Calculated properties

## Ag7 Pb3 in C2/m, No. 12, at 2.5 gigapascals
hybrid DFT (HSE06) results
density of electronic states g(E) within roughly 0.2 eV on either side of the Fermi level: 0.274 states/eV per atom

## Ti4NbMo5 in P4/mmm
r2SCAN-L results
density of electronic states g(E) within roughly 0.2 eV on either side of the Fermi level: 1.538 states/eV per atom

## Cr7 Sn1 in Pm-3, No. 200, lattice fixed to that of Cr7Ge
AM05 results
density of electronic states g(E) within roughly 0.2 eV on either side of the Fermi level: 0.870 states/eV per atom

## Pd1 Sb1 Sr1 in P63/mmc, No. 194
DFT (r2SCAN) results
density of electronic states g(E) within roughly 0.2 eV on either side of the Fermi level: 0.823 states/eV per atom

## Ag1 Au3 In1 in C2/c, No. 15
DFT (r2SCAN) results
density of electronic states g(E) within roughly 0.2 eV on either side of the Fermi level: 0.284 states/eV per atom
Hill shear modulus: 19.47 GPa
isotropic Young's modulus in the Voigt–Reuss–Hill (VRH) scheme: 55.44 GPa
Poisson's ratio (Voigt–Reuss–Hill average): 0.424
longitudinal wave speed c_L in a polycrystal: 3.145 km s⁻¹
polycrystalline transverse sound velocity: 1.145 km s⁻¹

## Fe1 La1 O6 Ru2 in R3, No. 146, (0001) in-plane biaxial strain of +2.4%
OFR2 results
density of electronic states g(E) within roughly 0.2 eV on either side of the Fermi level: 0.962 states/eV per atom
spin polarization near E_F: 2.38 %
maximum site-projected spin moment: 3.727 Bohr magnetons

## Mn3Pd4In in I4/mmm, at 4 GPa
DFT (r2SCAN) results
remark: not the ground state
density of electronic states g(E) within roughly 0.2 eV on either side of the Fermi level: 0.322 states/eV per atom
spin polarization near E_F: -5.69 %
maximum site-projected spin moment: 4.176 Bohr magnetons

## Al1 Fe1 Rh2 in P4/mmm, No. 123
WC results
density of electronic states g(E) within roughly 0.2 eV on either side of the Fermi level: 0.668 states/eV per atom
Fermi-surface average of v_F: 2.953 10⁵ m/s
spin polarization near E_F: -73.61 %
maximum site-projected spin moment: 3.076 Bohr magnetons
E_MAE (easy axis > 0): 0.009 meV per atom
K_u: 0.116 MJ/m³

## Cu1 Se2 Sr1 in Cmcm, No. 63, (001) in-plane biaxial strain of -1.2%
hybrid DFT (HSE06) results
density of electronic states g(E) within roughly 0.2 eV on either side of the Fermi level: 0.089 states/eV per atom

## Sc1 Se1 Y1 in P4/nmm, No. 129
SCAN results
density of electronic states g(E) within roughly 0.2 eV on either side of the Fermi level: 0.766 states/eV per atom

## C2 Cr3 Mo1 Nb1 in Cm, No. 8, +2% [001] uniaxial strain
DFT (r2SCAN) results
remark: doubtful: the average over energy may be far from the value at the Fermi level itself, and can even change the other way
density of electronic states g(E) within roughly 0.2 eV on either side of the Fermi level: 0.608 states/eV per atom

## Ni4 W1 in I4/m, No. 87
TPSS results
density of electronic states g(E) within roughly 0.2 eV on either side of the Fermi level: 0.932 states/eV per atom

## Cr3Ir in Pm-3n, +3% biaxial strain in the (001) plane, other dimensions held
DFT (r2SCAN) results
density of electronic states g(E) within roughly 0.2 eV on either side of the Fermi level: 1.557 states/eV per atom
strain energy per atom: 43.41 meV per atom
average in-plane stress (tensile positive): 17.49 GPa

## Ag1 Ca1 Si2 Zn1 in I-4m2, No. 119
HISS results
density of electronic states g(E) within roughly 0.2 eV on either side of the Fermi level: 0.144 states/eV per atom
Hill shear modulus: 53.08 GPa
isotropic Young's modulus in the Voigt–Reuss–Hill (VRH) scheme: 130.4 GPa
C11: 146.2 GPa
C12: 35.77 GPa
C13: 48.23 GPa

## As2 Mo1 in C2/m, No. 12, (010) in-plane biaxial strain of +2%
DFT (LDA) results
density of electronic states g(E) within roughly 0.2 eV on either side of the Fermi level: 0.405 states/eV per atom

## Ge1 Ir1 Pt1 Si1 in Pm, No. 6, (010) in-plane biaxial strain of +1.5%
r2SCAN+rVV10 results
density of electronic states g(E) within roughly 0.2 eV on either side of the Fermi level: 0.172 states/eV per atom

## MoCoPt2 in P4/mmm
DFT (PBEsol) results
density of electronic states g(E) within roughly 0.2 eV on either side of the Fermi level: 1.317 states/eV per atom
Fermi-surface average of v_F: 2.676 10⁵ m/s
spin polarization near E_F: 16.88 %
maximum site-projected spin moment: 0.633 Bohr magnetons
E_MAE (easy axis > 0): -0.376 meV per atom
K_u: -4.355 MJ/m³

## IrB in Cmcm
PBEsol+D3(BJ)+SOC results
density of electronic states g(E) within roughly 0.2 eV on either side of the Fermi level: 0.118 states/eV per atom

## CuNi2In2 in P-3m1
DFT (r2SCAN) results
density of electronic states g(E) within roughly 0.2 eV on either side of the Fermi level: 0.560 states/eV per atom

## Sn1 Zn3 in Pm-3m, No. 221
DFT (PBEsol) results
density of electronic states g(E) within roughly 0.2 eV on either side of the Fermi level: 0.372 states/eV per atom
Hill shear modulus: 8.25 GPa
isotropic Young's modulus in the Voigt–Reuss–Hill (VRH) scheme: 23.79 GPa
C11: 98.73 GPa
C12: 52.98 GPa
C44: 3.48 GPa

## C1 Hf2 Hg1 in Cmcm, No. 63
DFT (PBEsol) results
density of electronic states g(E) within roughly 0.2 eV on either side of the Fermi level: 0.301 states/eV per atom

## Ir2PtNiSi4 in Amm2
WC results
density of electronic states g(E) within roughly 0.2 eV on either side of the Fermi level: 0.296 states/eV per atom

## F5 Fr2 Pd1 in P4/mmm, No. 123, (001) in-plane biaxial strain of +1%
DFT (PBEsol) results
density of electronic states g(E) within roughly 0.2 eV on either side of the Fermi level: 0.069 states/eV per atom
strain energy per atom: 0.013 meV per atom
average in-plane stress (tensile positive): 0.364 GPa

## Lu1 Ni1 Pt2 in P4/mmm, No. 123
r2SCAN+SOC results
density of electronic states g(E) within roughly 0.2 eV on either side of the Fermi level: 0.570 states/eV per atom
maximum site-projected spin moment: 0.515 Bohr magnetons
maximum magnitude of the site-projected orbital moment: 0.027 Bohr magnetons